r²SCAN+rVV10 predicts that Br2 In1 Na1 (space group Cmcm) has a computed bandgap of 1.1 eV. PBE gives Os1 Pr1 Si3 (space group I4mm) (remark: 4f levels left out) a computed bandgap of 0.0 eV. r2SCAN gives RbCaCl3 (space group Pnma) a computed bandgap of 6.2 eV. HSEsol predicts that Cs1 Sb2 (space group C2/m) has a computed bandgap of 0.7 eV. r2SCAN predicts that Ba1 Fe2 Ge1 P1 (space group I4mm) has a computed bandgap of 0.0 eV. r²SCAN+rVV10 gives Bi1 Cl6 Cs3 (space group I4/m) a computed bandgap of 4.5 eV. PBE gives B4 Re3 Y1 (space group P6₃/m) a computed bandgap of 0.0 eV. HSE06 gives Cs1 Se3 Ta1 (space group P6₃/mmc) a computed bandgap of 0.0 eV. r²SCAN+rVV10 gives Ag3 Rb1 S2 (space group P3̄m1) a computed bandgap of 2.0 eV. r2SCAN predicts that F1 Fe1 O2 Sr1 (space group P4/mmm) has a computed bandgap of 1.0 eV. HSE06 gives Ac6 I10 Pt1 (space group P1̄) a computed bandgap of 0.6 eV. r2SCAN predicts that La2NiAu (space group P21/m) has a computed bandgap of 0.0 eV.